compound  symmetry  case  method  result
Ag0.75Cu2.25PS4  Pmn21  random alloy  r2SCAN  average Ag–S bond length 2.50 Å; average Cu–S bond length 2.31 Å
In0.5Ga0.5Se  P-6m2  random alloy  r2SCAN+rVV10  ⟨dNN(In–In)⟩ 2.76 Å; average In–Ga bond length 2.61 Å; average In–Se bond length 2.64 Å; ⟨dNN(Ga–Ga)⟩ 2.46 Å; average Ga–Se bond length 2.47 Å